Computed values

Hf₅Zr₃N₈O₄ (Imm2, orthorhombic)
functional: DFT-r2SCAN
remark: doubtful
effective mass of electrons: 0.36 mₑ

(110)-oriented KIn₂ClBr₂ surface (I4/mmm, tetragonal), 12.9-Å-thick slab
functional: DFT-HSE06
computed smallest direct gap: 2.938 eV

Pd₈Cu, (110) film, parent-cubic {100} orientation, thickness of about 12 Å, with replacement of the outermost palladium by platinum
functional: DFT-HSE06
computed band gap: 0.00 eV

Na3AlF6 (P21/c), Ga substituting for Al, 1 in 4
functional: PBE0
computed maximum bandgap in the neighbourhood of the Fermi energy: 9.665 eV
computed gap between the highest occupied and lowest unoccupied levels: 9.665 eV

(10-11)-oriented Cu₄Al surface (P-3m1, trigonal), 9.0-Å-thick slab
functional: DFT-HSE06
work function Φ: 4.31 eV

Ba3Pt7Sn2 (C2/m), neutral Ba vacancy (20-fold site), 36-atom cell
functional: DFT-PBEsol
electronic density of states near the Fermi level (within about 0.4 eV): 0.423 states/eV per atom

alpha-uranium oxide tetrafluoride, neutral point defect V_O, 36-atom supercell
functional: DFT-PBEsol
remark: doubtful
largest atomic spin magnetic moment: 0.877 Bohr magnetons

(10-10)-oriented TiCu₂ surface (P6₃/mmc, hexagonal), 12.5-Å-thick slab
functional: DFT-r2SCAN
average nearest-neighbor distance: 2.512 Å
film thickness (nucleus to nucleus): 11.27 Å
separation of the closest pair of atoms: 2.344 Å

Ag2ZnSiO4 (Pc), As substituting for Si, 1 in 4
functional: DFT-PBEsol
energy of substitution: 4.77 eV

(101)-oriented PtSn₄ surface (P4/nbm, tetragonal), 8.5-Å-thick slab
functional: PET-OMAD-S (machine-learned potential)
surface energy γ: 0.67 J/m^2

(100)-oriented BaNbRhAs₂ surface (I-4m2, tetragonal), 8.2-Å-thick slab
functional: MACE-MPA-0 (machine-learned potential)
surface energy γ: 0.98 J/m^2

Ba₂V₂O₅ (P4/mmm, tetragonal), point defect Ti_V, 1 of 8 replaced
functional: OFR2
remark: doubtful: the cells may be in different spin or electronic states, so their differences needn't come from the stated change
net spin magnetic moment per cell: 12.85 Bohr magnetons

Sc7Ge2Te2 (Imm2)
functional: vdW-DF3-opt2
electronic density of states near the Fermi level (within about 0.4 eV): 1.040 states/eV per atom

(10-10)-oriented NiAs-type niobium monosulfide surface, 16.9-Å-thick slab
functional: DFT-r2SCAN
surface energy γ: 0.85 J/m^2

YTiCu5Pd (Pmm2)
functional: HSE12s
mean atomic volume: 15.2 Å3/atom

InGaSSe (P3m1, trigonal), sheet, 1L
functional: rVV10
cleavage energy Ecl: 0.33 J/m^2

K₄Sc₂In₂PO₇ (Cm, monoclinic), short dopant–dopant distance
functional: DFT (LDA)
remark: doubtful: it includes the strain energy of another functional's geometry
binding energy Eb of the defect pair (negative for attraction): -2.092 eV

La₄Y₂SbP₃ (Amm2, orthorhombic)
functional: vdW-DF-cx
remark: doubtful: it includes the strain energy of another functional's geometry
ΔE_mix vs. P4/mbm La₂YSb₂ and P4/mbm La₂YP₂: 22.45 meV atom⁻¹

Cd₄Zn₄Se₇Te (Pmm2, orthorhombic), neutral point defect Znᵢ, 32-atom host supercell, chemical potentials taken from the elemental phases
functional: mBEEF
remark: doubtful: it includes the strain energy of another functional's geometry
energy of formation: 2.59 eV

tungsten(VI) oxide (P-42₁m, tetragonal), point defect Sn_W, 1 of 8 replaced
functional: DSH
remark: doubtful: the cells may differ in a second way, such as a distortion that only some of them made, so their differences needn't come from the stated change
computed maximum bandgap in the neighbourhood of the Fermi energy: 1.956 eV
experimental value: WO3 (P21/c): band gap 2.8 eV (n-type)

Cu₂SiS₃ (Cmc2₁, orthorhombic)
functional: DFT-r2SCAN
mean atomic volume: 17.4 Å3/atom

Y2PtGa8 (P4/mmm)
functional: DFT-HSE06
electronic density of states near the Fermi level (within about 0.4 eV): 0.304 states/eV per atom

tetragonal Pt₃Al (P4/mbm, tetragonal), point defect Co_Al, 1 of 8 replaced
functional: optB88-vdW
remark: doubtful: it includes the strain energy of another functional's geometry
energy of substitution: 3.13 eV

(001)-oriented La₂Pd₂Au₃ surface (C2/m, monoclinic), 13.4-Å-thick slab
functional: DFT-PBEsol
work function Φ: 4.47 eV